Simulation summary

## ordered Ba0.5Sr0.5O2 (Cmmm)
SevenNet-l3i5+D3(BJ) (machine-learned potential) results
enthalpy of mixing ΔH_mix from the I4/mmm end members BaO2 and SrO2: 28.42 meV atom⁻¹